Simulation summary

crystal, symmetry, system, method, strain energy per atom [meV per atom], average in-plane stress (σ_xx + σ_yy)/2 (tensile > 0) [GPa]
rocksalt TiN, Fm-3m, +3% (001) biaxial strain, MEAM (force field), 35.84, 18.72